First-principles data

compound; symmetry; case; method; V/N [A^3/atom]
tetragonal RhAuPb4; I422, no. 97; -0.8% [110] uniaxial strain; PET-OMAD-S (machine-learned potential); 23.3
tetragonal TaNbO5; I4mm, no. 107; -; LDA+U; 18.4
rhombohedral Al4HfZrC5; R3m, no. 160; -; MACE-MPA-0 (machine-learned potential); 12.1
orthorhombic Ta3WS8; Imm2, no. 44; biaxially strained by +2.4% in the (010) plane; PBE+D3(BJ); 18.8